Simulation summary

Calculations on Si migration along the Σ9 (114)[1-10] symmetric tilt GB of bcc Mo with DFT (PBEsol) (remark: the same calculation in r2SCAN missed its lab check; may depend on the cell's width) yield a change in diffusion activation energy from bulk to boundary (direction of lowest activation energy) of -1.94 eV and an E_a,gb(min) − E_a,bulk + ΔE_seg of -3.14 eV.

With DFT (r2SCAN), we obtain for Ru diffusion along the Σ3 (112)[1-10] symmetric tilt grain boundary in fcc Rh (remark: this method missed its lab check; not relaxed in its magnetic state) a change in diffusion activation energy from bulk to boundary (direction of lowest activation energy) of -1.22 eV and an E_a,gb(min) − E_a,bulk + ΔE_seg of -1.24 eV.

With DFT (PBEsol), we obtain for self-diffusion of Au along the fcc Au Σ9[1-10](114) STGB (remark: the same calculation in r2SCAN missed its lab check; may depend on the cell's width) a change in diffusion activation energy from bulk to boundary (direction of lowest activation energy) of -0.48 eV.

With DFT (PBEsol), we obtain for W diffusion along the Σ13 (31-40)[0001] symmetric tilt grain boundary in hcp Ru (remark: the same calculation in r2SCAN missed its lab check; may depend on the cell's width) a change in diffusion activation energy from bulk to boundary (direction of lowest activation energy) of -2.36 eV and an E_a,gb(min) − E_a,bulk + ΔE_seg of -2.69 eV.

With DFT (PBEsol), we obtain for Ru diffusion along the Cu(111)/Ti(0001) coincidence interface (4:3 coincidence cell, rotation angle 30°, Ti strained by -0.6% and -0.6%) (remark: the same calculation in r2SCAN missed its lab check; an idealized interface; metastable, as the host can rebuild around the defect; the defect probably lies lower away from the interface) a change in diffusion activation energy from bulk to boundary (direction of lowest activation energy) of -0.97 eV and an E_a,gb(min) − E_a,bulk + ΔE_seg of -2.09 eV.